Simulation summary

DFT-PBEsol predicts that a (112̄0)-oriented surface of hexagonal CTi₂Zr (P6₃/mmc) (6.1 Å thick film) has a near-Fermi-level density of states (DOS, window half-width ≈ 0.2 eV) of 1.186 states/eV per atom.
MACE-MPA-0 (machine-learned potential) predicts that orthorhombic AgPbSn (Fmmm) has a formation enthalpy of 0.0 eV per atom.
rev-vdW-DF2 predicts that monoclinic Ge₂Se₃Sn₂Te (Pm) has an atomic volume of 27 A^3/atom.
DFT (LDA) gives neutral C in an interstitial position in orthorhombic N₄Nb₃Ta (Pmm2) (32-atom cell, μi = μi(pure element)) a formation enthalpy of 5.4 eV.
DFT (LDA) gives a sheet of In2TeSe (Cm) (2 layers) a conduction band minimum below the vacuum level of 4.5 eV.
DFT-HSE06 predicts that SnSb2Se2Te2 (R3m) has a calculated band-gap energy of 0.2 eV.
MACE-MPA-0+D3(BJ) (machine-learned potential) predicts that monoclinic AsBi₄ClTe₄ (C2/m) has a shear modulus (VRH average) of 15.01 GPa, a VRH Young's modulus of 39.64 GPa and a ν_VRH of 0.320.
DFT (LDA) gives rhombohedral AsIn₄P₂Sb (R3m) a calculated highest occupied to lowest unoccupied eigenvalue gap of 0.000 eV.